Ag3VSe4 [P-43m, cubic] was studied in DFT (PBEsol), where its C44 equals 6.89 GPa, its Poisson's ratio (Voigt–Reuss–Hill average) equals 0.330, its speed of sound (longitudinal, polycrystalline) equals 2.744 km/s, its aggregate shear-wave velocity VS equals 1.383 km/s and its Debye temperature from elastic constants equals 152.9 K.

Na2CaMgAs2 [P-4m2] was studied in PET-OMat-S (machine-learned potential), where its C44 equals 3.79 GPa, its Poisson's ratio (Voigt–Reuss–Hill average) equals 0.337, its speed of sound (longitudinal, polycrystalline) equals 3.851 km/s, its aggregate shear-wave velocity VS equals 1.911 km/s and its Debye temperature from elastic constants equals 213.8 K.

LiAlSe2 [P-3m1] was studied in PET-OMAD-S (machine-learned potential), where its C44 equals 23.51 GPa, its Poisson's ratio (Voigt–Reuss–Hill average) equals 0.251, its speed of sound (longitudinal, polycrystalline) equals 4.752 km/s, its aggregate shear-wave velocity VS equals 2.740 km/s and its Debye temperature from elastic constants equals 343.6 K.

Within DFT (PBEsol), Sn2GeSi5 [P-42m, tetragonal] is found to have a C44 of 55.81 GPa, a Poisson's ratio (Voigt–Reuss–Hill average) of 0.239, a Vickers hardness (empirical model) of 6.935 GPa, a speed of sound (longitudinal, polycrystalline) of 5.817 km/s, an aggregate shear-wave velocity VS of 3.406 km/s and a Debye temperature from elastic constants of 391.9 K.

Within GFN1-xTB (tight binding), SnSi5 [I-4m2, tetragonal] is found to have a C44 of 42.13 GPa, a Poisson's ratio (Voigt–Reuss–Hill average) of 0.305, a Vickers hardness (empirical model) of 5.485 GPa, a speed of sound (longitudinal, polycrystalline) of 6.502 km/s, an aggregate shear-wave velocity VS of 3.442 km/s and a Debye temperature from elastic constants of 400.5 K.

TiRuRhAl [P4mm, tetragonal] was studied in PET-OMAD-S (machine-learned potential), where its C44 equals 97.63 GPa, its Poisson's ratio (Voigt–Reuss–Hill average) equals 0.280, its speed of sound (longitudinal, polycrystalline) equals 6.345 km/s, its aggregate shear-wave velocity VS equals 3.506 km/s and its Debye temperature from elastic constants equals 486.1 K.

Within DFT (PBEsol), YScCuNi [F-43m, cubic] is found to have a C44 of 26.82 GPa, a Drude ħω_p (rms average over x, y and z) of 5.279 eV, a (ρλ)_avg over directions of 8.708 10⁻¹⁶ Ω m², a Poisson's ratio (Voigt–Reuss–Hill average) of 0.356, a speed of sound (longitudinal, polycrystalline) of 4.744 km/s and an aggregate shear-wave velocity VS of 2.240 km/s.

half-Heusler ZrPdGe [F-43m, cubic] was studied in DFT (PBEsol), where its C44 equals 74.96 GPa, its Poisson's ratio (Voigt–Reuss–Hill average) equals 0.320, its speed of sound (longitudinal, polycrystalline) equals 5.307 km/s, its aggregate shear-wave velocity VS equals 2.728 km/s and its Debye temperature from elastic constants equals 341.8 K.

CdPbTe2 [R-3m, rhombohedral] was studied in r2SCAN meta-GGA, where its C44 equals 22.04 GPa, its Poisson's ratio (Voigt–Reuss–Hill average) equals 0.318, its speed of sound (longitudinal, polycrystalline) equals 3.124 km/s, its aggregate shear-wave velocity VS equals 1.614 km/s and its Debye temperature from elastic constants equals 170.5 K.

Within PET-OMAD-S (machine-learned potential), Sn3Ge4 [R-3m] is found to have a C44 of 21.38 GPa, a Poisson's ratio (Voigt–Reuss–Hill average) of 0.292, a Vickers hardness (empirical model) of 3.702 GPa, a speed of sound (longitudinal, polycrystalline) of 3.882 km/s, an aggregate shear-wave velocity VS of 2.104 km/s and a Debye temperature from elastic constants of 231.0 K.

Within PET-OMat-S (machine-learned potential), RhNi4Al5 [P4/mmm, tetragonal] is found to have a C44 of 115.7 GPa, a Poisson's ratio (Voigt–Reuss–Hill average) of 0.295, a speed of sound (longitudinal, polycrystalline) of 6.481 km/s, an aggregate shear-wave velocity VS of 3.492 km/s and a Debye temperature from elastic constants of 502.2 K.

Within SevenNet-l3i5 (machine-learned potential), HfZnAl2 [I4/mmm, tetragonal] is found to have a C44 of 40.06 GPa and a Poisson's ratio (Voigt–Reuss–Hill average) of 0.348.